With HSE06 + SOC, we obtain for free carriers (electrons) in triclinic Li6Nb2O7 (P-1, no. 2) a highest power factor normalised by the relaxation time at 300 K of 4.2 ×10¹⁰ W/(m K² s), a highest power factor normalised by the relaxation time at 600 K of 12 ×10¹⁰ W/(m K² s) and a highest power factor normalised by the relaxation time at 900 K of 21 ×10¹⁰ W/(m K² s).